Calculations on C18H24N10O12Zn in P-1 with r²SCAN+rVV10 yield a distance to the next valence band of 0.03 eV.